{"formula": "CeScSi", "sg": "I4/mmm", "xc": "TM", "calculated band gap [eV]": 0.00}
{"formula": "TlLaSTe", "sg": "R3m", "xc": "WC", "remark": "doubtful", "mean electron effective mass [m_e]": 1.14}
{"formula": "Na₂TaBiO₆", "sg": "R3", "case": "+1.6% biaxial strain in the (10-10) plane", "xc": "PBEsol", "lowest optical phonon at the zone centre (negative if imaginary) [cm⁻¹]": 62.64, "mean electronic relative permittivity": 6.211, "long-wavelength refractive index (mean over directions)": 2.492}
{"formula": "La₃Bi₆SbAs₂", "sg": "C2/m", "case": "+0.5% biaxial strain in the (010) plane", "xc": "r2SCAN", "remark": "without LO-TO splitting", "highest zone-center phonon frequency [cm-1]": 134}